Simulation summary

According to PBEsol, the (010) surface of Li3OsO4 (space group C2/m) (7.2 Å film) (remark: not the ground state) has a density of states within about 0.2 eV of the Fermi level of 0.204 states/eV per atom, a spin polarisation near the Fermi level of -14.39 % and a largest spin moment on one atom of 1.222 μB.

At the r2SCAN+rVV10 level, an atomically thin sheet of ZrTi$_2$Sn$_2$Se$_{10}$ shows an ionization energy of 5.93 eV.

According to r2SCAN, a neutral In vacancy (site 3 of 4) in In4Ga2AlAs7 (space group R3m) (56-atom cell, from the pure elements) (remark: doubtful) has a formation energy of 3.38 eV.

At the vdW-DF-cx level, a (010)-oriented film of Sr$_2$Zn$_3$O$_5$ (film thickness ~8 Å, plane indexed on the ordered lattice, Cd replacing the outermost Zn atoms) shows a theoretical band gap of 1.29 eV.

According to HISS, a (100) slab of NaO$_3$ (sodium ozonide) (space group Imm2, #44) (9.3 Å thick film) (remark: doubtful: the cells may differ in a second way, such as a distortion that only some of them made, so their differences needn't come from the stated change) has a work function of 5.98 eV.

At the BLYP level, a (010) slab of VMoO$_5$ (vanadyl molybdate) (space group Cm, #8) (5.6 Å thick film) (remark: doubtful: it includes the strain energy of another functional's geometry) shows a surface energy of 0.45 J/m².

At the PBEsol+U level, a substitutional N impurity at the O site (site 4 of 4) in UCu$_2$P$_2$O$_{10}$ (space group C2/m, #12) (substitution level 1/20) shows a net spin moment of the cell of 1 μB and a largest spin moment on one atom of 0.712 μB.

At the PBEsol level, a (100)-oriented film of SrMg$_2$Ir$_2$ (film thickness ~11 Å, plane indexed on the ordered lattice, Co replacing the outermost Ir atoms) shows a mean distance to the nearest neighbour of 2.610 Å, a height between the outermost atoms of 8.583 Å and a distance from a replaced site to the nearest atom of the rest of the film of 2.625 Å.

According to r2SCAN, Sn$_5$CdTe$_6$ (space group C2/m, #12) has a volume of 31.6 Å³ per atom.

According to HSE06, a neutral Se-site vacancy (site 7 of 7) in Cd$_4$Zn$_4$SSe$_7$ (space group P3m1, #156) (pure-element reservoirs, 48-atom supercell) (remark: doubtful: it includes the strain energy of another functional's geometry) has a formation energy of 3.71 eV.

At the r2SCAN level, Hf$_5$Al$_{11}$ (space group P4mm, #99) shows a density of states within about 0.4 eV of the Fermi level of 0.350 states/eV per atom.

At the r2SCAN level, a (100)-oriented film of Y$_3$Sc$_7$ (approx. thickness: 8 Å, orientation: {110} (parent cubic basis), substitution: Zr for outermost Sc) shows a work function of 3.10 eV.

According to optB88-vdW, a (100)-oriented film of RhPt$_5$ (~10 Å thick, outermost Pt replaced by Ir) has a density of states within about 0.2 eV of the Fermi level of 1.691 states/eV per atom.

At the HSE06 level, a neutral Ba-site vacancy in trigonal barium silicide (27-site supercell) shows a density of states within about 0.4 eV of the Fermi level of 0.298 states/eV per atom.

According to PBEsol, a substitutional As impurity at the Sb site in Ni$_2$Sn$_2$Sb (space group P-1, #2) (substitution level 1/6) has a density of states within about 0.4 eV of the Fermi level of 0.459 states/eV per atom.

According to HSE06, a neutral Mo-site vacancy in WMoCrC$_3$ (space group P3m1, #156) (pure-element reservoirs, 24-atom supercell) (remark: doubtful: it includes the strain energy of another functional's geometry) has a formation energy of 6.51 eV.

According to PBEsol, the (110) Fr$_2$NbBr$_6$ surface (space group Fm-3m, #225) (11.4 Å thick film) has a work function of 4.25 eV.

According to r2SCAN, La3W2N6 (space group I4/mmm) has a density of states within about 0.4 eV of the Fermi level of 0.344 states/eV per atom.

At the PBEsol level, La5Ag3 (space group P4/mmm) shows a bulk modulus of 37 GPa.

According to PBEsol, a substitutional Ga impurity at the Al site in Co$_3$Al$_2$Si (space group P4/mmm, #123) (substitution level 1/8) has a substitution energy of 0.60 eV.

According to PBEsol, a substitutional Co impurity at the Ru site (next to 1 In, 7 Nb and 6 Ru) in Nb$_3$Ru$_4$In (space group R-3m, #166) (substitution level 1/16) has a density of states within about 0.4 eV of the Fermi level of 0.763 states/eV per atom.

According to HSE06, Ca$_2$Y$_4$Au$_4$ZnAgIn$_6$ (space group Imm2, #44) has a density of states within about 0.4 eV of the Fermi level of 0.288 states/eV per atom and an energy of mixing from CaY2Au2AgIn3 and CaY2Au2ZnIn3 in the Imm2 structure of -3.341 meV/atom.

At the PBEsol level, MoNbSe$_4$ (space group Pmma, #51) (remark: doubtful: it includes the strain energy of another functional's geometry) shows a formation energy of -0.75 eV per atom.

According to MVS, the (100) surface of Pd5Au (space group C2/m) (11.3 Å film) has a density of states within about 0.2 eV of the Fermi level of 1.889 states/eV per atom.

At the v2-sregTM level, the (10-10) Sc$_3$AsS$_2$ surface (space group P-3m1, #164) (9.6 Å thick film) shows a density of states within about 0.2 eV of the Fermi level of 0.540 states/eV per atom.

At the PBEsol level, Ti$_4$N (space group Pm-3m, #221) shows a bulk modulus of 171 GPa.

At the PBEsol level, a substitutional Si impurity at the Sb site in BaCdSbF (space group P4/nmm, #129) (12.5% Si substitution) shows a theoretical gap between filled and empty levels of 0.000 eV and a theoretical widest gap near the Fermi level of 0.218 eV.

At the MACE-MPA-0 (machine-learned potential) level, Co$_3$PdNi$_6$ (space group P2$_1$/m, #11) shows a volume of 11.5 Å³ per atom.

At the HSE06+D3(BJ) level, a neutral I-site vacancy in Mg$_2$VI$_6$ (space group P-31m, #162) (27-site supercell) (remark: doubtful) shows a theoretical widest gap near the Fermi level of 1.291 eV.

At the r2SCAN level, Zr3Ti2Al3 (space group C2) shows a density of 4.986 g/cm³, a mean distance to the nearest neighbour of 2.916 Å, a lattice constant a of 6.104 Å, a lattice constant b of 12.23 Å, a lattice constant c of 5.041 Å and a β of the conventional cell of 127.2 °.

At the HSE06 level, the (010) Zr$_2$Ti$_3$RuN$_6$ surface (space group C2/m, #12) (9.2 Å thick film) shows a work function of 2.74 eV.

According to HSEsol, BaPdN (space group P4$_2$/mmc, #131) has a density of states within about 0.4 eV of the Fermi level of 0.352 states/eV per atom.